First-principles data

* Ti3NbCN3 (R3m): DFT (PBEsol) (remark: doubtful: it includes the strain energy of another functional's geometry) energy of formation -1.58 eV per atom
* barium strontium silicide (Ba₂SrSi₆) (C2/m, No. 12): DFT (PBEsol) lowest optical phonon at the zone centre (negative if imaginary) 79.13 cm⁻¹
* CoGa₂ intermetallic (P4/mmm, No. 123): DFT (PBE) lattice constant a 2.781 Å, lattice constant c 5.694 Å, density 7.482 g/cm³, mean distance to the nearest neighbour 2.511 Å, shortest distance between two atoms 2.511 Å
* zinc thallium gallium oxide (ZnTlGaO₄) (R3m, No. 160), neutral missing oxygen atom (VO) (next to 1 Zn), 28-atom supercell, elemental reference states: RPBE defect formation energy 2.09 eV
* alpha-hafnium, (10-10)-oriented surface, 5.5 Å slab: DFT (PBE) (remark: doubtful: it includes the strain energy of another functional's geometry) surface energy 1.90 J/m²
* lithium silver gallium telluride (LiAgGa₂Te₄) (I-4, No. 82): PBE+D3 volume 30.1 Å³ per atom
* PtNi₂Al₃ intermetallic (Cmmm, No. 65): rev-vdW-DF2 density of states within about 0.2 eV of the Fermi level 0.384 states/eV per atom
* tungsten digermanide (I4/mmm, No. 139), neutral tungsten-on-germanium antisite (WGe), 27-site supercell, μ_W at the W-rich limit: DFT-LDA (remark: doubtful: it includes the strain energy of another functional's geometry) defect formation energy 2.34 eV